DFT results

Formula; Symmetry; Theory; Remark; Total magnetic moment per atom [μB/atom]
ClHO₃Si₂; R3, #146; r2SCAN+rVV10; -; 0.00
GdLiS₂; R3̄m, #166; DFT (r2SCAN); -; 0.00
USnTe4; Imm2; r2SCAN+rVV10; the magnetic order is undecided; 0.33
cesium hydroxide; Pnma, #62; r2SCAN+rVV10; -; 0.00
bismuth selenoiodide; Pnma, #62; r2SCAN+D3; -; 0.00
Sr2CuO2F2; I4/mmm; hybrid DFT (HSE06); -; 0.00
K3BAs2; Immm; DFT (r2SCAN); -; 0.00
EuLaNO; P4/mmm, #123; DFT (r2SCAN); -; 1.73
NbI2Br2; C2/m; DFT (r2SCAN); -; 0.00
Hg3S2; C2; HSE06+D3; -; 0.00
GeOSe₂Sr; P2₁2₁2₁, #19; DFT (r2SCAN); -; 0.00
Cs4Pb4Sn5; I4mm; DFT-PBE; -; 0.00
Cl₂Cs₂I₂Pd; Cmce, #64; r2SCAN+rVV10; -; 0.00
Fe2OF3; P21; r2SCAN+U; -; 0.00
Y2ScB4N; P63/mmc; DFT (r2SCAN); -; 0.00
Si₂Tc₂Th; I4/mmm, #139; DFT-PBE; -; 0.00